Calculated properties

r2SCAN+rVV10 run on hydroxylated α-Al2O3(0001), with 5.1 terminal OH and 5.1 bridging OH per nm², etch step *Al + *OH + HCl(g) + H2O(g) → *Al-Cl + H2O(g) + H2O(g) (HCl turning OH into H2O, with H2O as the proton's relay), 1.37 nm² cell (remark: the saddle covers only a later part of the step) finished: Al-Cl distance at the transition state (a bond that the reaction forms) = 3.04 Å, transition-state O-H distance, shorter of the two bonds made = 0.99 Å, O-H distance at the TS (longer of the two bonds formed) = 1.36 Å, chlorine–hydrogen separation in the transition state for the bond that breaks = 2.18 Å, oxygen–hydrogen separation in the transition state for the bond that breaks = 1.09 Å, oxygen–aluminum separation in the transition state for the bond that breaks = 1.81 Å